Simulation summary

| Formula | Symmetry | System | Theory | Remark | Computed minimum direct band gap [eV] |
|---|---|---|---|---|---|
| ZrTiSe4 | P-4m2, #115 | at p = 1 GPa | PBE+D3(BJ) | doubtful: the gap is so narrow that the bands may be crossed or inverted | 0.101 |
| BAlNP | R3m, #160 | (0001) plane strained biaxially by +1% | GW (G₀W₀@PBE) | - | 2.722 |